Simulation summary

According to HSE06, Mn hopping between interstitial positions in C-type yttrium(III) oxide (path: the lowest for long-range travel, charge +3) (remark: depends on the cell's size; a rival form or path lies close; the supercell may bias an open shell's anisotropy; not checked against measurements) has a slope of the migration barrier with tensile biaxial strain in the (001) plane (minimum over orientations) of -125 meV/%, a slope of the migration barrier with tensile biaxial strain in the (001) plane (maximum over orientations) of 168 meV/%, a slope of the migration barrier with tensile strain under uniaxial stress along [110] (minimum over orientations) of -133 meV/% and a slope of the migration barrier with tensile strain under uniaxial stress along [110] (maximum over orientations) of 149 meV/%. At the r2SCAN level, Mn hopping between interstitial positions in rock-salt magnesia (path: the lowest for long-range travel, charge +2) (remark: a rival form or path lies close; the supercell may bias an open shell's anisotropy; not checked against measurements) shows a slope of the migration barrier with tensile biaxial strain in the (001) plane (minimum over orientations) of -301 meV/%, a slope of the migration barrier with tensile biaxial strain in the (001) plane (maximum over orientations) of 145 meV/%, a slope of the migration barrier with tensile strain under uniaxial stress along [110] (minimum over orientations) of -155 meV/% and a slope of the migration barrier with tensile strain under uniaxial stress along [110] (maximum over orientations) of 69 meV/%.